DFT results

Zr (space group P63/mmc), C migration by the interstitial mechanism, at the highest saddle for diffusion within the (001) plane, C next to 6 Zr by r2SCAN -> minimum C-Zr distance 2.17 angstrom, distance between the C atom and the closest Zr site of the perfect lattice 1.65 angstrom, jump length λ of the carbon atom 1.61 angstrom